r²SCAN+U run on monoclinic V4MgO10 (Pm) finished: hole mass (along b) = 3.7 m_e
r2SCAN run on cubic WGdRaKO6 (F-43m) finished: quadrupole coupling size (O) = 0.725 MHz, highest NQR line (O) = 0.210 MHz
r²SCAN+rVV10 run on orthorhombic AmCdCsTe3 (Cmcm) finished: volume = 38 Å³/atom
r²SCAN+U+rVV10 run on Tl6CoCl8 (R-3m) finished: nearest neighbours (Co–Cl) = 2.50 Å, nearest neighbours (Tl–Cl) = 3.13 Å
r2SCAN run on monoclinic Gd2O6S (C2/c) finished: calculated least direct gap = 4.87 eV
r²SCAN + SOC run on skutterudite IrAs3 finished: valence spin splitting = 0.00 meV, valence spin splitting coefficient α = 0.00 eV Å, conduction split off energy = 0.17 eV, conduction spin splitting = 0.00 meV, conduction spin splitting coefficient α = 0.00 eV Å
r2SCAN run on Y4Ru3Au (P4/mmm) finished: nearest neighbours (Y–Ru) = 2.90 Å, nearest neighbours (Y–Au) = 3.09 Å
r2SCAN run on orthorhombic RhP2 (Pnnm) finished: unscreened plasma energy of free electrons = 3.65 eV, least unscreened plasma energy over polarisations = 3.09 eV, lowest plasmon = 0.98 eV, interband onset = 1.23 eV, width of clear window above plasmon = 0.24 eV, sunlight absorbed by an opaque piece = 59 %
r²SCAN+rVV10 run on triclinic C14H13N3 (P-1) finished: hole mass (at 15° from the normal to the ac plane) = 4.9 m_e, hole mass (at 23° from the normal to the ab plane) = 12 m_e, hole mass (at 19° from a) = 19 m_e
r2SCAN run on Na4LaCe3S8 (R-3m) finished: mean Bader basin volume (Na) = 9.8 Å³, mean Bader basin volume (La) = 21.0 Å³, mean Bader basin volume (Ce) = 20.4 Å³, mean Bader basin volume (S) = 35.0 Å³
r2SCAN run on hexagonal SnAuGd (P6_3mc) finished: elastic constant (C11) = 158 GPa, elastic constant (C12) = 78.8 GPa, elastic constant (C13) = 47.4 GPa, elastic constant (C33) = 115 GPa, elastic constant (C44) = 54.8 GPa
r²SCAN+rVV10 run on triclinic C12H12Br2Cl2CuN2 (P-1) finished: mean Bader charge (N) = -1.31 e, mean Bader charge (H) = 0.07 e, mean Bader charge (Cu) = 0.94 e, mean Bader charge (C) = 0.20 e, mean Bader charge (Br) = -0.57 e, mean Bader charge (Cl) = -0.21 e